Simulation summary

Calculations on MgZn$_2$S$_2$Se [P3m1] with GLLB-SC yield a mean electron mass of 0.20 electron masses.